Simulation summary

Calculations on strontium nitride chloride (R-3m, No. 166) (in the Ca2NCl lattice) with PBEsol yield a me* of 0.41 m_0. With PBEsol, we obtain for Pb6S2SeTe3 (Pmmm, No. 47) (+1.5% equibiaxial strain in (001)) a total energy per atom referenced to zero strain of 3.706 meV/atom and a mean in-plane stress σ∥ (positive = tensile) of 1.249 GPa. Calculations on Zr2Sn (P6_3/mmc, No. 194) (in the Ti2Sn lattice) with PBEsol yield a GH of 97.92 GPa, a polycrystalline Young's modulus (Hill) of 258.3 GPa, an elastic tensor component C11 of 400.9 GPa, an elastic tensor component C12 of 218.4 GPa, an elastic tensor component C13 of 113.0 GPa and an elastic tensor component C33 of 454.6 GPa. Calculations on SrSc2HfO6 (R-3, No. 148) with GW (G0W0 from r2SCAN) yield a calculated band-gap energy of 6.67 eV. With PBEsol, we obtain for Nb2Co4Al3 (P-3m1, No. 164) a unit cell dimension a of 4.153 Å, a c lattice constant of 7.836 Å, a ρ of 7.130 g/cm^3 and a mean nearest-neighbour (NN) spacing of 2.506 Å. Calculations on Y6ScInN8 (P2/m, No. 10) (+1.6% [100] uniaxial strain, lateral dimensions fixed) with PBEsol yield a hole conductivity effective mass (directional harmonic mean) of 0.434 m_0, a total energy per atom referenced to zero strain of 3.381 meV/atom and a uniaxial stress (+ tensile, − compressive) of 5.056 GPa. Calculations on SrHg2Ga2 (P4/nmm, No. 129) (+2% equibiaxial strain in (110)) with r²SCAN yield a strain perpendicular to the (110) plane of -1.526 %. With HSE12s, we obtain for CoAgNi6 (P2/m, No. 10) an average DOS within approximately ±0.2 eV of the Fermi level of 0.179 states/eV per atom, a spin polarisation near the Fermi level of 2.62 % and a highest spin magnetic moment among all atomic sites of 2.334 Bohr magnetons. With r²SCAN, we obtain for MnGa2Al6 (P-62m, No. 189) (+1% [0001] uniaxial strain) an average strain perpendicular to the loading direction of -0.192 %. With r²SCAN, we obtain for PtPdAgIn (Pmmm) (remark: doubtful) an average electron speed at the Fermi level of 6.077 10⁵ m/s. With PBEsol, we obtain for Ga3In3P2Sb4 (Cm, No. 8) a calculated band-gap energy of 0.00 eV. Calculations on Cu2B2S3Se (Pc, No. 7) (+3% [100] uniaxial strain, lateral dimensions fixed) with HSE06 yield a calculated minimum direct energy gap of 2.656 eV and a median optical transition energy of 6.654 eV.